DFT results

r²SCAN + SOC gives free carriers (electrons) in TiAgF₅ in Immm a 300 K Seebeck coefficient when doped to 1e+18 carriers per cubic centimeter of -701 μV/K, a 300 K Seebeck coefficient when doped to 1e+19 carriers per cubic centimeter of -502 μV/K, a 300 K Seebeck coefficient when doped to 1e+20 carriers per cubic centimeter of -304 μV/K and a 300 K Seebeck coefficient when doped to 1e+21 carriers per cubic centimeter of -114 μV/K.

HSE06 + SOC gives free carriers (electrons) in Mg₃[BPO₄(OH)₃]₂·6H₂O in P1̄ a 300 K Seebeck coefficient when doped to 1e+18 carriers per cubic centimeter of -409 μV/K, a 300 K Seebeck coefficient when doped to 1e+19 carriers per cubic centimeter of -218 μV/K and a 300 K Seebeck coefficient when doped to 1e+20 carriers per cubic centimeter of -71 μV/K.

HSE06 + SOC predicts that holes in ZnIn2SnO6 in R3 has a 300 K Seebeck coefficient when doped to 1e+18 carriers per cubic centimeter of 810 μV/K, a 300 K Seebeck coefficient when doped to 1e+19 carriers per cubic centimeter of 612 μV/K, a 300 K Seebeck coefficient when doped to 1e+20 carriers per cubic centimeter of 414 μV/K and a 300 K Seebeck coefficient when doped to 1e+21 carriers per cubic centimeter of 219 μV/K.

r²SCAN + SOC gives free carriers (electrons) in AcOBr in P4/nmm a 300 K Seebeck coefficient when doped to 1e+18 carriers per cubic centimeter of -410 μV/K, a 300 K Seebeck coefficient when doped to 1e+19 carriers per cubic centimeter of -219 μV/K and a 300 K Seebeck coefficient when doped to 1e+20 carriers per cubic centimeter of -71 μV/K.